Q: What does DFT-PBE give for a NiPdSi2(100) slab in Pmn2_1, orthorhombic (5.1 Å thin film)?
A: The density of states within about 0.2 eV of the Fermi energy is 0.389 states/eV per atom.